Simulation summary

Within HSE06, Cs₂RbBiF₆ (Fm-3m) is found to have a calculated band gap of 6.1 eV.
Within HSE06, YBi₂O₄Br (P4/mmm) is found to have a calculated band gap of 2.2 eV.
Cs₂Rh₂Cd₄Br (P4/mmm) was studied in r2SCAN, where its calculated band gap equals 0.0 eV.
Hg2Ge2O5 (C2) was studied in HSE06, where its calculated band gap equals 4.0 eV.
BaPdSb (P-6m2) was studied in r2SCAN, where its calculated band gap equals 0.0 eV.
BaAuH (P4/nmm) was studied in HSE06, where its calculated band gap equals 1.0 eV.
Within optB86b-vdW, InTeCl (Pnnm) is found to have a calculated band gap of 1.6 eV.
cotunnite HfO2 (Pnma) was studied in DD-r2SCANH with spin-orbit coupling, where its calculated band gap equals 5.5 eV. Measurements on HfO2 (monoclinic, P21/c) find a band gap of 5.7 eV.
BaO (P4/nmm) was studied in HSE06, where its calculated band gap equals 4.5 eV. In experiments on BaO (phase not stated), the band gap is 3.98 eV (2 K, direct, at X).
Within LDA, La₄Ac₂B₂N₇ (C2/m) is found to have a calculated band gap of 0.0 eV.
PrCdCo₂O₆ (R32) was studied in r2SCAN (remark: 4f levels left out), where its calculated band gap equals 0.0 eV.
Within r2SCAN, K3AsSeS3 (R3c) is found to have a calculated band gap of 2.2 eV.
Within LDA, Pd2AsTe3Se3 (R3) is found to have a calculated band gap of 0.0 eV.
Within optB88-vdW, GeBrCl (Pc) is found to have a calculated band gap of 2.4 eV.
Within HSE06, Ba(N₃)F (P6₃/mmc) is found to have a calculated band gap of 5.0 eV.
rhombohedral Bi₂Se₃ was studied in PBEsol, where its calculated band gap equals 0.1 eV. In the lab, Bi2Se3 (R-3m) shows a band gap of 0.3 eV (rhombohedral, single crystal).